DFT results

LuY2Tc [Pnma] was studied in r²SCAN, where its net magnetization equals 0.00 μB per atom.
Rb2Pt2Sn [P-3m1] was studied in r²SCAN, where its net magnetization equals 0.00 μB per atom.
Sr2PbO2(SO4) [Cmc21, #36] was studied in r²SCAN, where its net magnetization equals 0.00 μB per atom.
Within r²SCAN, potassium aluminum telluride (KAlTe2) [I-42d, #122] is found to have a net magnetization of 0.00 μB per atom.
Y3CS2 [P-3m1, #164] was studied in PBEsol, where its net magnetization equals 0.00 μB per atom.
calcium palladium hydride (CaPd3H2) [P4/mmm, #123] was studied in r²SCAN, where its net magnetization equals 0.00 μB per atom.
NiCr2Se3S [Cm, #8] was studied in r²SCAN, where its net magnetization equals 0.00 μB per atom.
lanthanum rhodium silicide (LaRhSi3) [I4mm, #107] was studied in r²SCAN, where its net magnetization equals 0.00 μB per atom.
Pb3MgTe2I4 [P-3m1, #164] was studied in vdW-DF3-opt2, where its net magnetization equals 0.00 μB per atom.
Y2Pt3Ga [R-3m] was studied in PBE, where its net magnetization equals 0.00 μB per atom.
Within PBEsol, BaSbTe2 [P4/mmm, #123] is found to have a net magnetization of 0.00 μB per atom.
rubidium niobium oxide (RbNbO3) [R3m, #160] was studied in r²SCAN, where its net magnetization equals 0.00 μB per atom.